Within r²SCAN, the (311) surface of Ni2Sc in Fd-3m (spin-restricted) is found to have a work function of 3.91 eV. Within r²SCAN, AlRhFe6 in P4/mmm is found to have a volume of 12.4 Å³ per atom. Within r2SCAN+rVV10, Zn4TeSe3 in I-42m (elements: metals) is found to have an energy of the cheapest swap of two unlike atoms of 5.24 eV. magnesium ferrite in Imma was studied in r2SCAN+U, where its net magnetic moment equals 0.00 μB per atom. Experimentally, MgFe2O4 (spinel, Fd-3m) has a saturation moment per atom of 0.157 μB (0 K).